DFT results

low-density amorphous structure of InGaZnO<sub>4</sub> at 4.75 grams per cubic centimetre, In atom (neighbours O at 2.08, 2.09 and 2.16 Å; nearest metal Ga at 3.32 Å; 2.11 Å from the defect) with the most spin in its sphere at an O vacancy (charge +1; the missing O was bonded to 2 In and 1 Zn; nearest metals In at 2.1 Å, Zn at 2.5 Å, In at 2.5 Å, Ga at 3.1 Å and Ga at 3.6 Å); LAK on r2SCAN geometries (remark: not checked against measurements; a learned potential made the glass; the isotropic part lacks core polarization; this form is never the stable one in HSE06); isotropic ¹¹⁵In hyperfine coupling: 5085 MHz; principal ¹¹⁵In hyperfine value (smallest in size): 4990 MHz; principal ¹¹⁵In hyperfine value (middle in size): 4992 MHz; principal ¹¹⁵In hyperfine value (largest in size): 5272 MHz